Calculated properties

[r2SCAN] Sc₃TaC₄ (Pm3̄m): density = 6.29 g/cm³, energy above competing phases = 175 meV/atom, cohesive energy = 6.85 eV/atom, states at Fermi level = 0.40 per eV per atom
[r2SCAN] TiVMn (P4/nmm): density = 6.01 g/cm³, cohesive energy = 4.28 eV/atom, states at Fermi level = 0.983 per eV per atom
[r2SCAN] KMo₃Te₃ (P6₃/m): density = 6.15 g/cm³, energy above competing phases = -68 meV/atom, cohesive energy = 4.09 eV/atom
[PBE] Heusler Ni₂MnSn: density = 8.69 g/cm³, energy above competing phases = 52 meV/atom, cohesive energy = 4.29 eV/atom, states at Fermi level = 0.63 per eV per atom
[r2SCAN] antimony sulphoiodide (SbSI) (Pnma): density = 4.88 g/cm³, energy above competing phases = -28 meV/atom, cohesive energy = 2.62 eV/atom [measured: density = 5.33 g/cm³ (308 K, X-ray)]
[r2SCAN] Mn3Co6Sn2As (Cmmm): density = 9.07 g/cm³, energy above competing phases = 5 meV/atom, cohesive energy = 4.12 eV/atom, states at Fermi level = 0.28 per eV per atom
[r2SCAN] ScCuSi (P6₃/mmc): density = 4.77 g/cm³, energy above competing phases = 40 meV/atom, cohesive energy = 4.85 eV/atom, states at Fermi level = 0.39 per eV per atom [measured: ScCuSi (TiNiSi type, Pnma): density = 4.81 g/cm³ (X-ray density, X-ray diffraction)]
[r²SCAN+rVV10] Ba₂GeTcO₆ (Cmmm): density = 7.21 g/cm³, energy above competing phases = 70 meV/atom, cohesive energy = 5.67 eV/atom
[r²SCAN+rVV10] Na6SbSI (F-43m): density = 2.66 g/cm³, cohesive energy = 2.35 eV/atom, states at Fermi level = 0.01 per eV per atom
[r2SCAN] LiTl2 (I4/mmm): density = 9.55 g/cm³, energy above competing phases = 28 meV/atom, cohesive energy = 2.05 eV/atom, states at Fermi level = 0.32 per eV per atom
[r2SCAN] K₂CdNiF₆ (Fm3̄m): density = 4.11 g/cm³, energy above competing phases = 14 meV/atom, cohesive energy = 3.93 eV/atom
[r2SCAN] La₂MgBe₂Si₂O₁₀ (P2₁/c): density = 4.66 g/cm³, energy above competing phases = -24 meV/atom, cohesive energy = 6.57 eV/atom
[r²SCAN+U] Ba₃VO₃(BO₃) (P2₁/c): density = 5.26 g/cm³, energy above competing phases = 30 meV/atom
[PBE+U] trirutile-type manganese(II) antimonate: density = 5.95 g/cm³, states at Fermi level = 0.02 per eV per atom
[r²SCAN+rVV10] Tl₂PtI₂Cl₄ (I4/mmm): density = 6.31 g/cm³, cohesive energy = 2.93 eV/atom
[PBE] Rb₂Fe₂O₃F₂ (R32): density = 3.08 g/cm³, energy above competing phases = -3 meV/atom, cohesive energy = 4.45 eV/atom